Computed values

GW (G₀W₀@HSE06) predicts that KAgSe (P4/nmm) (start: HSE06) has a calculated E$_g$ of 1.92 eV.
DD-r2SCANH with spin-orbit coupling gives CaMg3Se4 (P3m1) a calculated E$_g$ of 2.48 eV.
HSE predicts that Cs$_2$AsF$_5$ (Cm) has a calculated E$_g$ of 6.15 eV.
HSE predicts that Rb2Pb2Se3 (C2/c) has a calculated E$_g$ of 2.00 eV.
r²SCAN gives LiMnF$_3$ (lithium manganese fluoride) (P$\bar{1}$) a calculated E$_g$ of 3.12 eV.
HSE predicts that WO$_3$ (tungsten trioxide) (I23) has a calculated E$_g$ of 3.04 eV. As measured, WO3 (γ, monoclinic I) has a band gap of 2.6 eV (298 K).
HSE06+D3 gives WS$_2$ (tungsten disulfide) (P6$_3$/mmc) a calculated E$_g$ of 1.29 eV. Experimentally, WS2 (P63/mmc) has a band gap of 1.35 eV (indirect, bulk).
DD-r2SCANH with spin-orbit coupling predicts that PbIF (Pnma) has a calculated E$_g$ of 3.39 eV.
HSE predicts that Cu2ZnSiTe4 (Pc) has a calculated E$_g$ of 1.35 eV. As measured, Cu2ZnSiTe4 (tetragonal, I-42m) has a band gap of 1.47 eV.
r²SCAN gives KAgCO$_3$F (Pmc2$_1$) a calculated E$_g$ of 0.00 eV.
HSEsol predicts that Zr4I5Br3 (Pm) (no spin) has a calculated E$_g$ of 0.65 eV.
r2SCAN+U gives NiFe$_2$O$_4$ (nickel ferrite) (Cmc2$_1$) a calculated E$_g$ of 2.13 eV.
r²SCAN predicts that TiFeCoSn intermetallic (P4/nmm) has a calculated E$_g$ of 0.00 eV.
HSE predicts that LuCuW2O8 (P-1) has a calculated E$_g$ of 2.30 eV.
GGA-PBE predicts that BaPr$_2$PdO$_5$ (barium praseodymium palladium oxide) (P4/mbm) (remark: 4f levels left out) has a calculated E$_g$ of 2.27 eV.
r²SCAN predicts that Co$_3$MnS$_8$ (cobalt manganese sulfide) (R$\bar{3}$) has a calculated E$_g$ of 0.00 eV.